DFT results

formula  space group  system  functional  result  experiment
Ga2 N2 Ta1 Ti3  P3m1  -  PBEsol  DOS near EF (about ±0.4 eV) 0.442 states/eV per atom  -
Ga5 In1 Sc6  Immm  neutral Sc on the Ga site (site 2 of 3), supercell of 24 atoms  PBEsol  DOS near EF (about ±0.4 eV) 0.762 states/eV per atom  -
In5 Se6  C2/m  -  MVS  DOS near EF (about ±0.4 eV) 0.226 states/eV per atom  -
CuAl2-type AgIn2  -  -  HISS  DOS near EF (about ±0.4 eV) 0.340 states/eV per atom  -
Cu1 In3 Pd12  P4/mmm  Sn substituting for In (site 1 of 2), 1 in every 6 substituted  r²SCAN+D3(BJ)-ATM+SOC  DOS near EF (about ±0.4 eV) 0.698 states/eV per atom  -
Au13 Cu2  P-1  -  LDA  DOS near EF (about ±0.4 eV) 0.285 states/eV per atom  -
Ti3GaC  Cmmm  neutral C vacancy, 30-atom cell  r²SCAN+D3(BJ)-ATM  DOS near EF (about ±0.4 eV) 0.742 states/eV per atom  -
hexagonal Mn3Ge  -  -  PBEsol  DOS near EF (about ±0.4 eV) 1.235 states/eV per atom; spin polarization near the Fermi level 39.30 %; highest spin moment of any atom 1.435 Bohr magnetons  ordered moment 2.4 μB (D0_19, for Mn, 77 K, composition Mn3.4Ge)
dipalladium silicide  P31m  In substituting for Pd (11-fold site), 1 in every 18 substituted  PBEsol  DOS near EF (about ±0.4 eV) 0.200 states/eV per atom  -
Cu2 Sn7 Sr3  P2/m  neutral Sn vacancy (site 3 of 4), supercell of 24 atoms  optB88-vdW  DOS near EF (about ±0.4 eV) 0.403 states/eV per atom  -
Hf2 O3 S3 Zr2  Cm  -  PBEsol  DOS near EF (about ±0.4 eV) 0.416 states/eV per atom  -
Fe1 Ni3  P63/mmc  Ru substituting for Fe, 1 in every 6 substituted  r2SCAN  DOS near EF (about ±0.4 eV) 0.704 states/eV per atom; spin polarization near the Fermi level -56.87 %; cell spin magnetic moment 30.55 Bohr magnetons; highest spin moment of any atom 3.216 Bohr magnetons  -
Ag1 Ge1 Si2 Sr2  Fmmm  Al substituting for Si, 1 in every 8 substituted  r2SCAN  DOS near EF (about ±0.4 eV) 0.246 states/eV per atom  -
Pd2 Sb1 Te3  P-3  neutral Te on the Pd site (next to 2 Sb and 4 Te), supercell of 36 atoms  PBEsol  DOS near EF (about ±0.4 eV) 0.485 states/eV per atom  -
Fe3O4  Amm2  -  vdW-DF-cx  DOS near EF (about ±0.4 eV) 0.601 states/eV per atom; highest spin moment of any atom 3.657 Bohr magnetons  Fe3O4 (Fd-3m): ordered moment 4 μB (powder, for Fe, 298 K, A (tetrahedral) site, room temperature uncertain)
LaPtSn  P31m  In substituting for Sn, 1 in 9  PBEsol  DOS near EF (about ±0.4 eV) 0.344 states/eV per atom  -